Computed values

Task: estimate the DFT (PBEsol) result for intermetallic Sc4AgZn2Al (R-3m, #166).
Answer: lowest optical-branch frequency at the BZ center (negative for an imaginary mode) 82.59 cm-1

Task: estimate the SCAN+rVV10 result for the (10-10) face of potassium chromium sulfide (KCrS2) (P-3m1, #164) (6.2 Å thick film).
Answer: magnetization M 0.75 Bohr magnetons per atom